Calculated properties

mTASK gives YScIn2N4 (yttrium scandium indium nitride) (space group P-42m, No. 111) a hole mass (harmonic mean over directions) of 0.921 m_e.